DFT results

formula; space group; case; theory; remark; result; measured
rhombohedral Rb₄SeTe; R-3m, #166; (11-20) biaxial strain, ε = -2.4%; evGW0@r2SCAN; -; calculated band gap 3.64 eV; -
tetragonal tungsten digermanide; I4/mmm, #139; +0.5% [110] uniaxial strain; DFT-HSE06; -; "average DOS within approximately ±0.2 eV of the Fermi level 0.105 states/eV per atom; strain energy E_s 0.452 meV/atom; uniaxial stress (tension positive) 2.018 GPa"; -
tetragonal Pb₅C₃Ge₂; I-4m2, #119; -; DFT-HSE06; doubtful; average DOS within approximately ±0.2 eV of the Fermi level 0.123 states/eV per atom; -
orthorhombic strontium stannate; Cmcm, #63; -; DFT-r2SCAN; -; "cell length a 3.187 Å; unit-cell parameter b 10.78 Å; length of lattice vector c 7.706 Å; density 6.381 g/cm³; average nearest-neighbor distance 2.169 Å; minimum first-shell coordination distance d_min of Sr 2.490 Å"; SrSnO3 (orthorhombic, Pnma): density = 6.56 g/cm³ (powder, X-ray density)
rhombohedral BaBiO3; R-3; -1.6% uniaxial strain along [0001]; DFT-r2SCAN; -; average Poisson strain 0.447 %; -
monoclinic Sr₂SbSnP; P2₁/m, #11; -; evGW@r2SCAN; -; calculated band gap 1.14 eV; -
MnRhBi; F-43m; -; DFT-r2SCAN; -; "cell length a 6.254 Å; density 9.960 g/cm³; average nearest-neighbor distance 2.708 Å; average distance from Bi to its 4 nearest neighbors 2.708 Å"; -
monoclinic Sc₅Au; C2/m, #12; -; r2SCAN+D3(BJ); -; cell volume per atom 22.4 A^3/atom; -
monoclinic Li₂Ga₂S₃Se; C2, #5; sheared by +4.5% between the [001] and [010] axes; DFT-PBEsol; -; calculated band gap 2.73 eV; -
monoclinic I₂Br; C2, #5; +2% [010] uniaxial strain; HSE06+D3; doubtful: it relaxed to a cell whose proportions differ from the given one's by over 8%; cell volume per atom 45.8 A^3/atom; -
FePt; Pmma; -; DFT-r2SCAN; -; "cell length a 4.330 Å; unit-cell parameter b 2.730 Å; length of lattice vector c 4.692 Å; density 15.03 g/cm³; average nearest-neighbor distance 2.639 Å"; FePt (tetraferroplatinum, tetragonal, P4/mmm): density = 15.16 g/cm³
tetragonal HfTiNbGe; P4mm, #99; in the unit cell of HfTiNbSn; DFT-r2SCAN; -; "average nearest-neighbor distance 2.912 Å; avg. NN distance at the Ge site (14 neighbors) 3.131 Å"; -